compound	symmetry	theory	result	experimental value
ScAgIn$_{2}$	P4/mmm, #123	DFT-PBEsol	crystal density 7.80 g/cm3; formation energy ΔE$_{cp}$ relative to the most competing phases 30 meV atom⁻¹; electronic density of states at the Fermi level N(E$_{F}$) 0.59 per eV per atom	-
Zr4ZnGa3	Pmm2	DFT-r2SCAN	crystal density 6.91 g/cm3; formation energy ΔE$_{cp}$ relative to the most competing phases 28 meV atom⁻¹; cohesive energy per atom 4.69 eV atom⁻¹; electronic density of states at the Fermi level N(E$_{F}$) 0.64 per eV per atom	-
V$_{5}$C$_{2}$	C2/c, #15	DFT-r2SCAN	crystal density 6.25 g/cm3; formation energy ΔE$_{cp}$ relative to the most competing phases 42 meV atom⁻¹; cohesive energy per atom 5.96 eV atom⁻¹; electronic density of states at the Fermi level N(E$_{F}$) 0.39 per eV per atom	-
NASICON-type CsHf$_{2}$(PO$_{4}$)$_{3}$	-	DFT-r2SCAN	crystal density 4.86 g/cm3; formation energy ΔE$_{cp}$ relative to the most competing phases -44 meV atom⁻¹; cohesive energy per atom 6.20 eV atom⁻¹	density = 4.87 g/cm³ (single crystal, directly measured density)
Cu$_{2}$HgSiTe$_{2}$Se$_{2}$	P1, #1	DFT-r2SCAN	crystal density 6.31 g/cm3; formation energy ΔE$_{cp}$ relative to the most competing phases 54 meV atom⁻¹; cohesive energy per atom 3.04 eV atom⁻¹	-
MnCo$_{7}$	Fm$\bar{3}$m, #225	DFT-r2SCAN	crystal density 8.70 g/cm3; formation energy ΔE$_{cp}$ relative to the most competing phases 58 meV atom⁻¹; cohesive energy per atom 4.54 eV atom⁻¹; electronic density of states at the Fermi level N(E$_{F}$) 0.69 per eV per atom	-
La$_{3}$SnO$_{6}$	R$\bar{3}$, #148	r2SCAN+rVV10	crystal density 6.04 g/cm3; formation energy ΔE$_{cp}$ relative to the most competing phases 121 meV atom⁻¹; cohesive energy per atom 6.50 eV atom⁻¹	-
Cs3Eu4CdMo8O32	P1	DFT-r2SCAN	crystal density 5.09 g/cm3; formation energy ΔE$_{cp}$ relative to the most competing phases 8 meV atom⁻¹; cohesive energy per atom 5.53 eV atom⁻¹; electronic density of states at the Fermi level N(E$_{F}$) 0.33 per eV per atom	-
AuAlTeS	Cc, #9	r2SCAN+rVV10	crystal density 6.34 g/cm3; formation energy ΔE$_{cp}$ relative to the most competing phases 130 meV atom⁻¹; cohesive energy per atom 3.81 eV atom⁻¹	-
Hf$_{3}$InC$_{2}$	P6$_{3}$/mmc, #194	DFT-r2SCAN	crystal density 11.74 g/cm3; formation energy ΔE$_{cp}$ relative to the most competing phases -9 meV atom⁻¹; cohesive energy per atom 7.05 eV atom⁻¹; electronic density of states at the Fermi level N(E$_{F}$) 0.23 per eV per atom	-
Zr$_{4}$TaAl$_{3}$	I4/mcm, #140	DFT-r2SCAN	crystal density 6.54 g/cm3; formation energy ΔE$_{cp}$ relative to the most competing phases 37 meV atom⁻¹; cohesive energy per atom 5.59 eV atom⁻¹; electronic density of states at the Fermi level N(E$_{F}$) 0.60 per eV per atom	-
Pd$_{3}$Pt$_{4}$	Immm, #71	DFT-r2SCAN	crystal density 17.23 g/cm3; formation energy ΔE$_{cp}$ relative to the most competing phases 14 meV atom⁻¹; cohesive energy per atom 5.03 eV atom⁻¹; electronic density of states at the Fermi level N(E$_{F}$) 1.52 per eV per atom	-
CaLa4N4	I4/m	r2SCAN+rVV10	crystal density 5.99 g/cm3; formation energy ΔE$_{cp}$ relative to the most competing phases 35 meV atom⁻¹; cohesive energy per atom 5.64 eV atom⁻¹; electronic density of states at the Fermi level N(E$_{F}$) 0.26 per eV per atom	-
ScTiO	P4/nmm, #129	DFT-r2SCAN	crystal density 4.49 g/cm3; formation energy ΔE$_{cp}$ relative to the most competing phases 28 meV atom⁻¹; electronic density of states at the Fermi level N(E$_{F}$) 0.60 per eV per atom	-
KAgIn	P21/m	DFT-r2SCAN	crystal density 4.47 g/cm3; formation energy ΔE$_{cp}$ relative to the most competing phases 29 meV atom⁻¹; cohesive energy per atom 2.17 eV atom⁻¹; electronic density of states at the Fermi level N(E$_{F}$) 0.37 per eV per atom	-
La$_{2}$Pt$_{3}$Si	Pmm2, #25	revTPSS	crystal density 11.32 g/cm3; electronic density of states at the Fermi level N(E$_{F}$) 0.53 per eV per atom	-